Simulation summary

Q: What does HSE06 on r2SCAN+rVV10 geometries give for a free-standing (101) slab of polar orthorhombic (Pca21) HfO$_2$ with 8 cation layers (in-plane lattice biaxially strained by +1.5%, c is the polar axis, negative face decorated with H⁺ and positive face with OH⁻, each at 1 per 37 Å²) (remark: not checked against measurements; the bare film is only metastable; sensitive to the arrangement of H)?
A: The ionization energy shift with respect to the bare film (referenced to the bulk band edge, average of both faces) is 0.25 eV.

Task: estimate the one-shot HSE06 on r2SCAN+rVV10 orbitals and geometries result for a cubic AlN (110) slab model (rock salt, Fm-3m, 10 cation layers, no substrate) ((2×2) surface cell of 46 Å², 2 HF adsorbed per side) (remark: not checked against measurements; sensitive to the arrangement of H).
Answer: ionization energy shift with respect to the bare film (referenced to the bulk band edge, average of both faces) -0.26 eV

Task: estimate the one-shot HSE06 on r2SCAN+rVV10 orbitals and geometries result for a (001) slab in vacuum with 6 cation layers cleaved from bulk θ-Al$_2$O$_3$ (space group C2/m) (2×1 slab with H$_2$O adsorbed on both sides, 5 per 34 Å² on each, indexed to a 11.8 × 2.9 × 5.6 Å cell) (remark: not checked against measurements; some molecules are loosely bound and turn easily; sensitive to the arrangement of H).
Answer: ionization energy shift with respect to the bare film (referenced to the bulk band edge, average of both faces) -3.70 eV

Task: estimate the one-shot HSE06 on r2SCAN+rVV10 orbitals and geometries result for a free-standing (011) slab of polar orthorhombic (Pca21) ZrO$_2$ with 8 cation layers (in-plane lattice biaxially strained by -1.5%, c is the polar axis, negative face decorated with H⁺ and positive face with OH⁻, each at 1 per 37 Å²) (remark: not checked against measurements; the bare film is only metastable; sensitive to the arrangement of H).
Answer: ionization energy shift with respect to the bare film (referenced to the bulk band edge, average of both faces) 0.20 eV

Task: estimate the one-shot HSE06 on r2SCAN+rVV10 orbitals and geometries result for a vacuum-separated Hf$_{0.5}$Zr$_{0.5}$O$_2$ (100) slab containing 6 cation planes and constructed from the antipolar orthorhombic structure (space group Pbca) (orientation given in the axes of a 10.0 × 5.2 × 5.1 Å cell, Hf planes alternating with Zr planes, 1 HF per surface, in-plane cell area 27 Å²) (remark: not checked against measurements; the bare film is only metastable; sensitive to the arrangement of H).
Answer: ionization energy shift with respect to the bare film (referenced to the bulk band edge, average of both faces) 0.40 eV